formula  case  method  remark  result
reaction IrCp(CO)2* + O* → IrCp(CO)* + CO2* on Ir(111)  -  harmonic transition-state theory on r2SCAN+rVV10//rev-vdW-DF2  the same calculation in rev-vdW-DF2 missed its lab check on barriers; a lower minimum than the products' lies just after the saddle; only an estimate, as no saddle converged  log10 of the reverse rate constant in s⁻¹ at 300 °C, per site at unit coverages 8.1
AlH2F(ads) → AlHF(ads) + H(ads) on the Rh(111) surface  -  harmonic transition-state theory on RPBE//rev-vdW-DF2  a bond is so stretched that an adsorbate may be little more than its pieces  log10 of the reverse rate constant in s⁻¹ at 300 °C, per site at unit coverages 12.7
conversion of adsorbed RuCl4 and adsorbed AlCl3 into adsorbed AlCl4 and adsorbed RuCl3 on Al-terminated RuAl(100)  -  harmonic transition-state theory on optB88-vdW//rev-vdW-DF2  the same calculation in rev-vdW-DF2 missed its lab check on barriers; a bond is so stretched that an adsorbate may be little more than its pieces; close to its periodic image, so may depend on the cell's size  log10 of the reverse rate constant in s⁻¹ at 300 °C, per site at unit coverages 0.1
SiCl4* → SiCl3* + Cl* on O-precovered, Si-terminated tetragonal MoSi2(112) (12.1 O/nm²)  1.24 nm² cell  harmonic transition-state theory on optB88-vdW//rev-vdW-DF2  the same calculation in rev-vdW-DF2 missed its lab check on clean surfaces' barriers; the surface itself rearranges; the layer rearranges into a lower form than its reference; the layer has a lower arrangement that the search missed; may include a further rebuilding of the surface  log10 of the reverse rate constant in s⁻¹ at 300 °C, per site at unit coverages -2.9
Ni(tmeda)Cl2* + AlI2* → Ni(tmeda)Cl* + AlClI2* on the Al/Ni-terminated NiAl(110) surface  tmeda: tetramethylethylenediamine  harmonic transition-state theory on r2SCAN+rVV10//rev-vdW-DF2  the same calculation in rev-vdW-DF2 missed its lab check on barriers; a pose with a barely broken bond is lower; further bonds break past the saddle  log10 of the reverse rate constant in s⁻¹ at 300 °C, per site at unit coverages 5.0
the reaction MoO2(NH3)Br2* → MoO2Br2* + NH3* on Mo/N-terminated β-Mo2N(001)  -  harmonic transition-state theory on RPBE//rev-vdW-DF2  the program warned about an electronic state; a lower minimum than the products' lies just after the saddle  log10 of the reverse rate constant in s⁻¹ at 300 °C, per site at unit coverages 7.4
splitting of adsorbed CHC(CH)N into adsorbed CHCCH and one nitrogen adatom on Si-terminated CoSi2(111) with silicon predeposited at an areal density of 16.1 atoms/nm²  1.12 nm² cell  harmonic transition-state theory on r2SCAN+rVV10//rev-vdW-DF2  the same calculation in rev-vdW-DF2 missed its lab check on clean surfaces' barriers; the surface itself rearranges; the products may have a lower form, or attract  log10 of the reverse rate constant in s⁻¹ at 300 °C, per site at unit coverages 1.6
cyclo[CH(SiCl3)CHCHCHCH]* → Cp(ads) + SiCl3* on the Si-terminated (110) surface of Mo3Si  -  harmonic transition-state theory on RPBE//rev-vdW-DF2  -  log10 of the reverse rate constant in s⁻¹ at 300 °C, per site at unit coverages -3.6; log10 of the reactive uptake coefficient per gas-surface collision at T = 300 °C -17.6
the reaction MoO2I* → MoO2* + I* on Mo(110)  -  harmonic transition-state theory on rev-vdW-DF2  this method missed its lab check on barriers  log10 of the reverse rate constant in s⁻¹ at 300 °C, per site at unit coverages 9.8
reaction Ru(EtCp)(dmpd)* → Ru(EtCp)* + dmpd* on Ru(0001)  dmpd: 2,4-dimethylpentadienyl  harmonic transition-state theory on r2SCAN+rVV10//rev-vdW-DF2  the same calculation in rev-vdW-DF2 missed its lab check on barriers; only an estimate, as no saddle converged  log10 of the reverse rate constant in s⁻¹ at 300 °C, per site at unit coverages -21.5; log10 of the reactive uptake coefficient per gas-surface collision at T = 300 °C 0.0
reaction SiH3OCH(CH2N(CH3)2)(CH3)* → dmap* + SiH3* on Ni/Si-terminated NiSi(010) (axes b < a < c)  dmap: 1-dimethylamino-2-propoxide  harmonic transition-state theory on optB88-vdW//rev-vdW-DF2  the same calculation in rev-vdW-DF2 missed its lab check on barriers; a pose with a barely broken bond is lower; the saddle has no imaginary mode on a rigid slab; the barrier may be too low, as DFT didn't follow the whole path; it probably has a faster way to split  log10 of the reverse rate constant in s⁻¹ at 300 °C, per site at unit coverages 5.2
elementary step SiHOCH3* + * → CH3O* + SiH* on Si-terminated NbSi2(10-12)  -  harmonic transition-state theory on RPBE//rev-vdW-DF2  -  log10 of the reverse rate constant in s⁻¹ at 300 °C, per site at unit coverages 7.0
SiH3CH3* → CH3* + SiH3* on the Sc/Si-terminated ScSi(010) surface (lattice parameters c < a < b)  -  harmonic transition-state theory on RPBE//rev-vdW-DF2  the program warned about an electronic state  log10 of the reverse rate constant in s⁻¹ at 300 °C, per site at unit coverages 7.2
dissociation of adsorbed SiI2N(CH3)2 into SiIN(CH3)2* and I* on Si-terminated TaSi2(10-12)  -  harmonic transition-state theory on RPBE//rev-vdW-DF2  the surface itself rearranges  log10 of the reverse rate constant in s⁻¹ at 300 °C, per site at unit coverages 5.8
the reaction HCl* + O* → OH* + Cl* on Al-terminated θ-CuAl2(001)  -  harmonic transition-state theory on r2SCAN+rVV10//rev-vdW-DF2  the same calculation in rev-vdW-DF2 missed its lab check on barriers; a lower minimum than the products' lies just after the saddle; no saddle, as the path falls straight to the products  log10 of the reverse rate constant in s⁻¹ at 300 °C, per site at unit coverages 5.9
Al* + TaCl5* → AlCl* + TaCl4* on Al-terminated Al3Ta(110)  -  harmonic transition-state theory on RPBE//rev-vdW-DF2  the program warned about an electronic state; a lower path, on which other bonds change too, may exist  log10 of the reverse rate constant in s⁻¹ at 300 °C, per site at unit coverages -2.6
reaction Ti(Cp)* → Ti* + (Cp)* on Si-terminated C54-TiSi2(111)  -  harmonic transition-state theory on RPBE//rev-vdW-DF2  the surface itself rearranges  log10 of the reverse rate constant in s⁻¹ at 300 °C, per site at unit coverages 10.3
SiBr3I(ads) → SiBr2I(ads) + Br(ads) on Si-terminated tetragonal WSi2(112)  -  harmonic transition-state theory on optB88-vdW//rev-vdW-DF2  the same calculation in rev-vdW-DF2 missed its lab check on barriers; the barrier may be far too high, as the path may not begin at the reactant's lowest pose; the saddle is mainly another motion than the bond's breaking  log10 of the reverse rate constant in s⁻¹ at 300 °C, per site at unit coverages -3.7; log10 of the reactive uptake coefficient per gas-surface collision at T = 300 °C -0.2
reaction NH3* + I* → NH2* + HI* on Al-terminated γ-TiAl(110)  -  harmonic transition-state theory on rev-vdW-DF2  this method missed its lab check on barriers; only an estimate, as no saddle converged  log10 of the reverse rate constant in s⁻¹ at 300 °C, per site at unit coverages 8.2
the reaction NH2* + O* → NH* + OH* on Ru/Si-terminated CsCl-type RuSi(110)  -  harmonic transition-state theory on r2SCAN+rVV10//rev-vdW-DF2  the same calculation in rev-vdW-DF2 missed its lab check on barriers  log10 of the reverse rate constant in s⁻¹ at 300 °C, per site at unit coverages 8.1
surface reaction AlCl3* + CoCl2* ⟶ AlCl4* + CoCl* on the Al/Co-terminated CoAl(110) slab  -  harmonic transition-state theory on r2SCAN+rVV10//rev-vdW-DF2  the same calculation in rev-vdW-DF2 missed its lab check on barriers; a bond is so stretched that an adsorbate may be little more than its pieces; the energy of spin polarization is rev-vdW-DF2's; the program warned about an electronic state; may be too high, as its change with spin is borrowed; only an estimate, as no saddle converged; the slab's lower magnetic state isn't used  log10 of the reverse rate constant in s⁻¹ at 300 °C, per site at unit coverages -2.8
Langmuir–Hinshelwood step TiF3(ad) + Al(CH3CH(CH2)CH3)3F(ad) → Ti(CH3CH(CH2)CH3)F3(ad) + Al(CH3CH(CH2)CH3)2F(ad) on Al-terminated Al3Ti(110)  -  harmonic transition-state theory on r2SCAN+rVV10//rev-vdW-DF2  the same calculation in rev-vdW-DF2 missed its lab check on barriers; the barrier may be too low, as DFT didn't follow the whole path  log10 of the reverse rate constant in s⁻¹ at 300 °C, per site at unit coverages 1.7
SiBr4(ads) → SiBr3(ads) + Br(ads) on the W(110) surface  -  harmonic transition-state theory on optB88-vdW//rev-vdW-DF2  the same calculation in rev-vdW-DF2 missed its lab check on barriers; it probably has a faster way to split; no saddle, as the path falls straight to the products; a reactant or product has no intact minimum; further bonds break past the saddle  log10 of the reverse rate constant in s⁻¹ at 300 °C, per site at unit coverages 7.8
surface reaction AlH(CH3)2Cl* + Rh(CO)2* ⟶ Al(CH3)2Cl* + RhH(CO)2* on the Al/Rh-terminated RhAl(110) slab  -  harmonic transition-state theory on r2SCAN+rVV10//rev-vdW-DF2  the same calculation in rev-vdW-DF2 missed its lab check on barriers; the saddle has no imaginary mode on a rigid slab; the barrier may be far too high, as the path may not begin at the reactant's lowest pose  log10 of the reverse rate constant in s⁻¹ at 300 °C, per site at unit coverages 7.8
the reaction Al(CH3)2I* → Al(CH3)I* + CH3* on Cu(111)  -  harmonic transition-state theory on optB88-vdW//rev-vdW-DF2  the same calculation in rev-vdW-DF2 missed its lab check on barriers; a bond is so stretched that an adsorbate may be little more than its pieces  log10 of the reverse rate constant in s⁻¹ at 300 °C, per site at unit coverages 10.5
the reaction SiI3OC(CH3)(CHC(CH3)(O))* → SiI2OC(CH3)(CHC(CH3)(O))* + I* on Co/Si-terminated CoSi(100)  -  harmonic transition-state theory on optB88-vdW//rev-vdW-DF2  the same calculation in rev-vdW-DF2 missed its lab check on barriers; an adsorbate has partly split  log10 of the reverse rate constant in s⁻¹ at 300 °C, per site at unit coverages -3.3